Q: What does r2SCAN+U+rVV10 give for Br12Cr3NaRb4 [Im-3m, No. 229]?
A: The cell volume per atom is 30 A^3/atom.

Q: What does DFT (r2SCAN) give for RhRu5 [Amm2, No. 38]?
A: The cell volume per atom is 14 A^3/atom.

Task: estimate the r2SCAN+rVV10 result for Cl6H2Pu [C2/c, No. 15].
Answer: cell volume per atom 25 A^3/atom

Task: estimate the r2SCAN+rVV10 result for Au2SbSr2 [C2/m, No. 12].
Answer: cell volume per atom 29 A^3/atom

Q: What does DFT (r2SCAN) give for Ru4VZr3 [P4/mmm, No. 123]?
A: The cell volume per atom is 16 A^3/atom.

Task: estimate the DFT (r2SCAN) result for P2Ru2Zr [I4/mmm, No. 139].
Answer: cell volume per atom 15 A^3/atom

Q: What does DFT (r2SCAN) give for F6PbRb2Sr [Fm-3m, No. 225]?
A: The cell volume per atom is 22 A^3/atom.

Task: estimate the r2SCAN+rVV10 result for SbZr [P6_3/mmc, No. 194].
Answer: cell volume per atom 25 A^3/atom